Calculated properties

[DFT-HSE06] As dangling bond (backed by one Al, one Ga and one In) with added F near the interface of Al2O3 on As-terminated In0.5Ga0.5As(001), 0.8 Å inside In0.5Ga0.5As from interface 2, where its bottom As-terminated (001) surface meets Al2O3 (remark: one site in one model; one charge is only metastable; a lower structure may be missing; the passivant doesn't stay bonded at the defect; the defect moves or rebonds away from this site; a nearby site is lower; a lower state of another sort isn't counted; this method missed its lab check): energy of the 0/-1 transition level relative to the valence-band edge of In0.5Ga0.5As = -0.60 eV